Simulation summary

| crystal | space group | case | functional | remark | formation energy [eV] |
|---|---|---|---|---|---|
| orthorhombic ordered In0.25Ga0.75Sb | No. 38 | Ga_i (q = 0) defect, 32-atom cell, μ_i = μ_i(pure element) | RPBE | doubtful: it includes the strain energy of another functional's geometry | 1.9 |
| monoclinic Ge3Si2C | No. 8 | V_Si (q = 0) defect (next to 2 C), 36-atom cell, μ_i = μ_i(pure element) | PET-MAD-S 1.6 (machine-learned potential) | - | 1.9 |
| monoclinic ordered Si0.5Ge0.5 | No. 6 | Si_Ge (q = 0) defect (site 3 of 4), 32-atom cell, Ge-rich growth conditions | PET-OMat-S (machine-learned potential) | - | -0.1 |
| W3MoSe4Te4 | Pm | neutral W-on-Te antisite (site 4 of 4), 24-atom cell, from the pure elements | r2SCAN+rVV10 | - | 4.3 |